S-for-Ru substitution at the Σ7 (321)[-111] STGB of CsCl-type RuAl, area per solute atom of 1.00 nm² by RPBE (remark: not checked against measurements) -> energy of the solute at its most stable segregation site minus that on a substitutional site in bulk RuAl -1.40 eV